DFT results

HSE06 predicts that a pair made of oxygen-site carbon and gallium-site beryllium in monoclinic gallium oxide (charge 0, spin 1/2, on the Ga site with 4 O at a mean 1.84 Å and the O site with 3 Ga at a mean 1.87 Å, about C1 symmetry, nucleus: Ga with 3 O at 1.83 to 1.89 Å and 1 C at 1.96 Å, 1.96 Å from the atom with the most spin) (remark: this charge is never the stable one) has a CQ(⁶⁹Ga) of -40.6 MHz, a ηQ of 0.22, a ∫(ρ↑ − ρ↓) dV over the atom's Voronoi cell of 0.017 electrons, a Ns↑ − Ns↓ in the atom's PAW sphere of -0.002 electrons, a site-projected net spin of p character (PAW sphere) of 0.004 electrons and an integrated d spin density inside the atomic PAW sphere of 0.011 electrons.
HSE06 gives a pair made of gallium-site scandium and gallium-site cadmium in wurtzite gallium nitride (P63mc) (charge 0, spin 1/2, about Cs symmetry, nucleus: Ga with 4 N at 1.93 to 1.95 Å, 1.95 Å from the atom with the most spin, mean of 2 alike) a CQ(⁶⁹Ga) of 14.6 MHz, a ηQ of 0.09, a ∫(ρ↑ − ρ↓) dV over the atom's Voronoi cell of -0.006 electrons, a Ns↑ − Ns↓ in the atom's PAW sphere of -0.005 electrons, a site-projected net spin of p character (PAW sphere) of -0.009 electrons and an integrated d spin density inside the atomic PAW sphere of 0.007 electrons.